Computed values

[HSE06] NaCa2GeO4F [Pnma]: calculated least direct gap = 5.76 eV, density = 3.44 g/cm³, energy above competing phases = 8 meV/atom